reaction HCOOH* → HCOO* + H* on Mo(110) with 1.1 toluene per nm² preadsorbed, A = 1.75 nm² by rev-vdW-DF2 => O-H distance in the transition state (breaking bond) 1.26 Å, magnitude of the transition state's imaginary frequency (rigid slab) 1318 cm-1, net Bader charge on the adsorbate in the transition state -1.20 e, zero-point correction to the forward barrier -0.18 eV